Computed values

r2SCAN gives hexagonal AlAs (P6₃mc) a density of states within about 0.4 eV of the Fermi level of 0.405 states/eV per atom.

WC gives rhombohedral CoRuO₃ (R3c) (remark: not the ground state) a density of states within about 0.4 eV of the Fermi level of 0.827 states/eV per atom and a largest spin moment on one atom of 0.002 μB.

WC gives orthorhombic MnCoPt₃Ni₃ (Pmm2) ((1,1) superlattice) a density of states within about 0.4 eV of the Fermi level of 1.192 states/eV per atom, a spin polarisation near the Fermi level of -32.00 % and a largest spin moment on one atom of 3.325 μB.

r2SCAN gives orthorhombic PdNiGe₂ (Pmc2₁) a density of states within about 0.4 eV of the Fermi level of 0.299 states/eV per atom.

PBE predicts that tetragonal Hf₂CN (P4/nmm) ((4,4) superlattice) has a density of states within about 0.4 eV of the Fermi level of 0.198 states/eV per atom.

LDA predicts that monoclinic Ni₃Sn₂Sb₂ (Cm) has a density of states within about 0.4 eV of the Fermi level of 0.429 states/eV per atom.

LDA gives Ta2VN3 (P-6) (remark: doubtful) a density of states within about 0.4 eV of the Fermi level of 0.210 states/eV per atom.

r2SCAN predicts that orthorhombic Ti₆AlInC₂ (Pmma) ((2,2) superlattice) has a density of states within about 0.4 eV of the Fermi level of 0.620 states/eV per atom.

r2SCAN+D3(BJ) gives Pt2GeSi (Pmn21) a density of states within about 0.4 eV of the Fermi level of 0.233 states/eV per atom.

PBE gives orthorhombic TaAsP (Pmmn) ((2,2) superlattice) a density of states within about 0.4 eV of the Fermi level of 0.440 states/eV per atom.

PBEsol gives C15 SrPd₂ a density of states within about 0.4 eV of the Fermi level of 0.463 states/eV per atom.

PBE gives Nb2MoWS2Se6 (Pm) (2 + 2 superlattice) a density of states within about 0.4 eV of the Fermi level of 0.445 states/eV per atom.

r2SCAN gives PdRuCo8 (P2/m) (1 + 1 superlattice) a density of states within about 0.4 eV of the Fermi level of 0.842 states/eV per atom, a spin polarisation near the Fermi level of -57.08 % and a largest spin moment on one atom of 2.034 μB.

LDA gives trigonal TiAu (P3̄m1) ((4,4) superlattice) a density of states within about 0.4 eV of the Fermi level of 0.891 states/eV per atom.

PBEsol predicts that W2TiRuIr4 (Pmm2) (1 + 1 superlattice) has a density of states within about 0.4 eV of the Fermi level of 0.688 states/eV per atom.

vdW-DF-cx gives monoclinic Hf₂Zr₂CN₃ (Cm) ((4,4) superlattice) a density of states within about 0.4 eV of the Fermi level of 0.270 states/eV per atom.

LDA predicts that trigonal TiSeS (P3m1) ((3,3) superlattice) (remark: doubtful) has a density of states within about 0.4 eV of the Fermi level of 0.297 states/eV per atom.

AM05 gives LaThAg4 (P6/mmm) (1 + 1 superlattice) a density of states within about 0.4 eV of the Fermi level of 0.764 states/eV per atom.

WC predicts that infinite-layer CaCoO₂ (P4/mmm) has a density of states within about 0.4 eV of the Fermi level of 0.664 states/eV per atom, a spin polarisation near the Fermi level of -73.41 % and a largest spin moment on one atom of 1.724 μB.

LDA predicts that monoclinic ZrSnSe₄ (P2/m) has a density of states within about 0.4 eV of the Fermi level of 0.283 states/eV per atom.

PBEsol predicts that AlAg (Pbcm) (2 + 2 superlattice) has a density of states within about 0.4 eV of the Fermi level of 0.249 states/eV per atom.

PBEsol predicts that YFeNi3Pt (P-6m2) has a density of states within about 0.4 eV of the Fermi level of 1.098 states/eV per atom, a spin polarisation near the Fermi level of -44.26 % and a largest spin moment on one atom of 2.627 μB.

SCAN gives monoclinic Ta₂W₂CN (P2/m) a density of states within about 0.4 eV of the Fermi level of 0.441 states/eV per atom.

PBE predicts that rhombohedral TiCrCoNiSb₂ (R3m) ((1,1) superlattice) has a density of states within about 0.4 eV of the Fermi level of 0.517 states/eV per atom, a spin polarisation near the Fermi level of 84.14 % and a largest spin moment on one atom of 3.560 μB.